DFT results

- addition reaction MoO₂F₂ + HCHO → Mo(HCOO)(OH)F₂ in the gas phase: transition-state theory with Eckart tunneling on r2SCAN-D4//ωB97X-D3(BJ) (remark: not checked against measurements; needs a change of spin, so may be far slower; may be far slower at low pressure) log10 of the high-pressure rate constant k∞ (cm³ molecule⁻¹ s⁻¹) on the singlet potential energy surface at T = 100 °C -36.2, log10 of the high-pressure rate constant k∞ (cm³ molecule⁻¹ s⁻¹) on the singlet potential energy surface at T = 200 °C -32.1, log10 of the high-pressure rate constant k∞ (cm³ molecule⁻¹ s⁻¹) on the singlet potential energy surface at T = 300 °C -29.3, log10 of the high-pressure rate constant k∞ (cm³ molecule⁻¹ s⁻¹) on the singlet potential energy surface at T = 400 °C -27.2
- gas-phase silylation Ru(acac)2(CO)2 + Si2H6 → Ru(SiH3)(acac)(CO)2 + SiH3OC(CH3)(CHC(CH3)(O)), acac: acetylacetonate: transition-state theory with Eckart tunneling on PW6B95-D3(BJ)//ωB97X-D3(BJ) (remark: not checked against measurements; part of the path wasn't followed, so the barrier may be higher; a far lower saddle may exist) log10 k_HPL at 100 °C (k in cm³/molecule/s) -33.5, log10 k_HPL at 200 °C (k in cm³/molecule/s) -29.6, log10 k_HPL at 300 °C (k in cm³/molecule/s) -27.1, log10 k_HPL at 400 °C (k in cm³/molecule/s) -25.3
- the gas-phase ligand exchange Ir(MeCp)(chd) + AlCl3 → Ir(chd)Cl + Al(MeCp)Cl2, chd: 1,3-cyclohexadiene: transition-state theory with Eckart tunneling on r2SCAN-D4//ωB97X-D3(BJ) (remark: not checked against measurements; in ωB97M-V at 300 °C it's limited by the products' separation, so only an upper bound) log10 k_HPL at 100 °C (k in cm³/molecule/s) -27.1, log10 k_HPL at 200 °C (k in cm³/molecule/s) -23.1, log10 k_HPL at 300 °C (k in cm³/molecule/s) -20.4, log10 k_HPL at 400 °C (k in cm³/molecule/s) -18.6
- gas-phase abstraction Cu(acac)2 + CH3 → Cu(CH3C(O)CHC(CH2)O)(acac) + CH4, acac: acetylacetonate: transition-state theory with Eckart tunneling on r2SCAN-D4//ωB97X-D3(BJ) (remark: not checked against measurements) log10 k_HPL at 100 °C (k in cm³/molecule/s) -15.1, log10 k_HPL at 200 °C (k in cm³/molecule/s) -14.7, log10 k_HPL at 300 °C (k in cm³/molecule/s) -14.3, log10 k_HPL at 400 °C (k in cm³/molecule/s) -14.0
- gas-phase silylation Al(CH3CH(CH3)O)(CH3)2 + SiH4 → Al(SiH3)(CH3)2 + CH3CH(CH3)OH: transition-state theory with Eckart tunneling on CCSD(T)//ωB97X-D3(BJ) (remark: not checked against measurements) log10 k_HPL at 100 °C (k in cm³/molecule/s) -32.0, log10 k_HPL at 200 °C (k in cm³/molecule/s) -28.1, log10 k_HPL at 300 °C (k in cm³/molecule/s) -25.4, log10 k_HPL at 400 °C (k in cm³/molecule/s) -23.6
- gas-phase ligand exchange Ru(EtCp)2 + Al(CH3)3 → Ru(EtCp)(CH3) + Al(EtCp)(CH3)2: transition-state theory with Eckart tunneling on PW6B95-D3(BJ)//ωB97X-D3(BJ) (remark: not checked against measurements; in ωB97M-V at 300 °C it's limited by the products' separation, so only an upper bound) log10 k_HPL at 100 °C (k in cm³/molecule/s) -48.7, log10 k_HPL at 200 °C (k in cm³/molecule/s) -39.9, log10 k_HPL at 300 °C (k in cm³/molecule/s) -34.3, log10 k_HPL at 400 °C (k in cm³/molecule/s) -31.0
- gas-phase oxidative-addition pathway from IrH(CO)₃ + NH₃ to IrH₂(NH₂)(CO)₃: transition-state theory with Eckart tunneling on PBE0-D3(BJ)//ωB97X-D3(BJ) (remark: the same calculation in ωB97M-V missed its lab check on rates; may be far slower at low pressure) log10 k_HPL at 100 °C (k in cm³/molecule/s) -30.3, log10 k_HPL at 200 °C (k in cm³/molecule/s) -26.8, log10 k_HPL at 300 °C (k in cm³/molecule/s) -24.5, log10 k_HPL at 400 °C (k in cm³/molecule/s) -22.7
- the gas-phase oxidative addition Ni(PF3)3 + HCl → NiHCl(PF3)3: transition-state theory with Eckart tunneling on ωB97M-V//ωB97X-D3(BJ) (remark: this method missed its lab check on rates; may be far slower at low pressure) log10 k_HPL at 100 °C (k in cm³/molecule/s) -15.3, log10 k_HPL at 200 °C (k in cm³/molecule/s) -14.9, log10 k_HPL at 300 °C (k in cm³/molecule/s) -14.6, log10 k_HPL at 400 °C (k in cm³/molecule/s) -14.4